First-principles data

| formula | symmetry | functional | density of states within about 0.4 eV of the Fermi level [states/eV per atom] |
|---|---|---|---|
| WIr<sub>2</sub>Rh | Amm2, No. 38 | DFT (PBEsol) | 0.608 |